We ran r2SCAN+D4 on Hf2Zr2C3Cl2 [R-3m, No. 166] and found that its net magnetic moment μ is 0.00 Bohr magnetons per atom.

We ran DFT-r2SCAN on RbCuS4 [C2/c, No. 15] and found that its E_f is -0.50 eV per atom.

We ran DFT-r2SCAN on K3Na(TeO3)2 [P-3, No. 147] and found that its average volume per atom is 18.9 Å³/atom.

We ran DFT-HSE06 on Li2TiS3 [R-3, No. 148] and found that its electronic contribution to the dielectric constant is 8.18, its lowest optical phonon frequency ω_opt(Γ) is 115 1/cm, its highest Γ-point phonon frequency including LO–TO splitting is 447 1/cm, its Δn(0) is 3.00 and its lowest polar phonon frequency is 124 1/cm.

When Zn2HfTiN4 [Pc, No. 7] is calculated with DFT-PBEsol, the incompressibility is 193 GPa.

When NaMgMn2GeAs [P4mm, No. 99] (double counting: fixed, bands: r2scan, kelvin: 600, wavelength: 5000) is calculated with r2SCAN+DMFT at 600 K with no U on the anions and a fixed double counting, paramagnetic, from the conductivity under 0.5 eV, the DMFT plasma energy from the partial conductivity sum rule with a cutoff of 0.5 eV is 2.31 eV.

We ran DFT-r2SCAN on Pu2C3-type Y2C3(321) surface and found that its surface energy γ is 1.28 J/m2.

When BaSrAuSb [P4/nmm, No. 129] (carriers: holes) is calculated with PBEsol, with HSE06's band energies, the full-matrix-element hole mobility along the axis where it is largest is 100 cm² V⁻¹ s⁻¹, the in-plane hole mobility (ab plane of a tetragonal, trigonal or hexagonal crystal) is 100 cm² V⁻¹ s⁻¹, the weighted hole mobility μ(m*_DOS/me)^(3/2) is 190 cm² V⁻¹ s⁻¹, the momentum scattering time of holes is 19 fs, the abs(S) at nh = 10¹⁸ cm⁻³ (same model) is 510 μV/K and the density of states effective mass m*d of holes from HSE06 bands is 1.60 mₑ.

We ran DFT-HSE06 on LaLu3Te6 [C2/m, No. 12] and found that its E_f is -1.64 eV per atom.

We ran DFT-HSE06 on Li3Ba2NbN4 [Cc] and found that its E_f is -0.86 eV per atom.

We ran r2SCAN+rVV10 on LiHgAsS4 [I-4, No. 82] and found that its average volume per atom is 22.2 Å³/atom.

We ran DFT-HSE06 on PaCoGe [F-43m, No. 216] and found that its calculated smallest valence-to-conduction band separation at the same k-point is 1.49 eV.